- orthorhombic ordered Sc$_{0.25}$Ga$_{0.5}$Al$_{0.25}$N (Cmmm): WC calculated band gap 0.3 eV
- monoclinic AsAu$_2$O$_8$P (C2): N12-SX calculated band gap 3.8 eV
- hexagonal BaBr$_2$, -1.5% [1-100] uniaxial strain: QSGW calculated band gap 6.6 eV
- orthorhombic CClF$_3$ (Cmc2$_1$), pressure: 6 GPa: DD-r2SCANH calculated band gap 11.6 eV
- CaPbCdO2ICl (Cm): r2SCAN+rVV10 calculated band gap 3.4 eV
- tetragonal ScYZr (I4mm): r²SCAN calculated band gap 0.0 eV
- monoclinic O$_6$PbSr$_2$Zr (Pm): HSE calculated band gap 3.2 eV
- monoclinic Ca$_2$O$_8$Sn$_3$ (C2/m): r2SCAN+D3(BJ)-ATM calculated band gap 3.3 eV
- monoclinic ordered Mg$_{0.25}$Zn$_{0.75}$Te$_{0.25}$Se$_{0.75}$ (Pm): GGA-PBEsol calculated band gap 1.1 eV
- tetragonal Ag$_2$Bi$_2$O$_2$SSe (P4mm): vdW-DF2 calculated band gap 0.4 eV
- trigonal As$_3$B$_4$Ga$_2$Sb$_3$ (P3m1), +2% (0001) biaxial strain, out-of-plane dimension fixed: M08-SO calculated band gap 2.9 eV
- MgZnO2 (Pmmn), +2% biaxial strain in the (100) plane: HSE calculated band gap 4.0 eV [observed: Mg0.5Zn0.5O (alloy): band gap 4.5 eV (film)]